Simulation summary

When KAgCl3 in R-3c (started as R-3c) is calculated with PBEsol, the heat of formation is -1.09 eV atom⁻¹. We ran HSE06 on ordered Hf0.5Zr0.5CoB3 in C2/m, monoclinic (remark: doubtful: it includes the strain energy of another functional's geometry) and found that its heat of formation is -0.59 eV atom⁻¹. When V2GeO6 in C2/m (spins ferromagnetic) is calculated with MS-B86bl (remark: doubtful: it includes the strain energy of another functional's geometry), the heat of formation is -1.98 eV atom⁻¹. We ran PET-OMAD-S (machine-learned potential) on Sc2ZnSnN4 in Pm, monoclinic and found that its heat of formation is -0.90 eV atom⁻¹. We ran HSE06 on Ba3Ga2O6 in R-3c, rhombohedral and found that its heat of formation is -2.39 eV atom⁻¹. When AgCu4Mg3Zn in Fmm2, orthorhombic is calculated with optB86b-vdW (remark: doubtful: it includes the strain energy of another functional's geometry), the heat of formation is -0.05 eV atom⁻¹. When ordered GaSbSe1.5Te1.5 in P2/m, monoclinic is calculated with r2SCAN (remark: doubtful: it includes the strain energy of another functional's geometry), the heat of formation is -0.24 eV atom⁻¹. We ran HSE06 on LaGdO3 in P2/c, monoclinic (remark: doubtful: it includes the strain energy of another functional's geometry) and found that its heat of formation is -3.50 eV atom⁻¹. When Ta3VC4 in Pm-3m is calculated with r2SCAN, the heat of formation is -0.66 eV atom⁻¹. We ran HSE06 on Sc6In2N in Fm-3m, cubic (remark: doubtful: it includes the strain energy of another functional's geometry) and found that its heat of formation is -0.81 eV atom⁻¹. We ran PET-OMat-S (machine-learned potential) on HfAlNbN3 in P3m1, trigonal and found that its heat of formation is -1.28 eV atom⁻¹. We ran r2SCAN-L on Pd2Sn in P63/mmc, hexagonal and found that its heat of formation is -0.46 eV atom⁻¹. We ran r2SCAN on NiTa2O6 in Cmmm (remark: not the ground state) and found that its heat of formation is -2.67 eV atom⁻¹. When Ta3WSi2C6 in P3m1, trigonal is calculated with BEEF-vdW, the heat of formation is 0.13 eV atom⁻¹. When LuInS3 in Cmc21, orthorhombic is calculated with LDA (remark: doubtful: it includes the strain energy of another functional's geometry), the heat of formation is -1.36 eV atom⁻¹. We ran rSCAN on padmaite (PdBiSe) (remark: doubtful: it includes the strain energy of another functional's geometry) and found that its heat of formation is -0.40 eV atom⁻¹. When RuPd3Ir2Si3 in Ima2, orthorhombic is calculated with TM (remark: doubtful: it includes the strain energy of another functional's geometry), the heat of formation is -0.54 eV atom⁻¹. When YMo4Cu3O12 in Im-3, cubic is calculated with r2SCAN, the heat of formation is -1.84 eV atom⁻¹. When LaNi4Ga2Al in R-3m, rhombohedral is calculated with r2SCAN, the heat of formation is -0.50 eV atom⁻¹. We ran RPA@r2SCAN on Ta5V2 in R-3m and found that its heat of formation is 0.04 eV atom⁻¹. When ordered Zr1.5Ti0.5Ta3Si4 in P1, triclinic is calculated with MACE-MPA-0 (machine-learned potential), the heat of formation is -0.77 eV atom⁻¹. We ran PBEsol on LiLuPtGe in F-43m and found that its heat of formation is -0.85 eV atom⁻¹. We ran PBEsol on ordered HgS0.25Se0.25Te0.5 in P1, triclinic and found that its heat of formation is -0.15 eV atom⁻¹. We ran PBEsol on V4Fe5Al in P4/mmm and found that its heat of formation is -0.28 eV atom⁻¹. We ran HSE06 on Cs5AuCl4 in C2/m, monoclinic and found that its heat of formation is -1.71 eV atom⁻¹. When C12H16Cl2AgN4O8 in P-1, triclinic is calculated with SCAN+rVV10, the heat of formation is -0.15 eV atom⁻¹. We ran RPA@PBEsol on VCo2 in Immm, orthorhombic (remark: doubtful: it includes the strain energy of another functional's geometry) and found that its heat of formation is -0.02 eV atom⁻¹. When TiIrRhAl in I-4m2 is calculated with PBEsol, the heat of formation is -1.00 eV atom⁻¹. When C2N2O3 in Pnma, orthorhombic is calculated with r2SCAN+D3(BJ), the heat of formation is 0.50 eV atom⁻¹. We ran PBEsol on Ta2RuCo3 in R-3m, rhombohedral and found that its heat of formation is -0.21 eV atom⁻¹. When CoCu4 in P42/m is calculated with r2SCAN (remark: doubtful: it includes the strain energy of another functional's geometry), the heat of formation is 0.11 eV atom⁻¹. When In3Al2BSb6 in P3m1, trigonal is calculated with HSE06 (remark: doubtful: it includes the strain energy of another functional's geometry), the heat of formation is 0.00 eV atom⁻¹.